Ca5Sb3 on 6H-SiC(000-1); r²SCAN with HSE06 band edges (remark: this method failed its lab check); φBn 2.10 eV; φBp 0.81 eV
YNi/GaN(101̄0); r²SCAN with HSE06 band edges (remark: this method failed its lab check); φBn 1.12 eV; φBp 2.03 eV
HfAl3 on 6H-SiC(0001); r²SCAN with HSE06 band edges (remark: this method failed its lab check); φBn 0.78 eV; φBp 2.13 eV
CoAl/InGaP₂(110); r²SCAN with HSE06 band edges (remark: this method failed a lab check: a barrier's change between two contacts on one III–V crystal; this method failed a lab check: a barrier's change between two nitrides or other such compounds on Si or Ge); φBn 0.66 eV; φBp 1.07 eV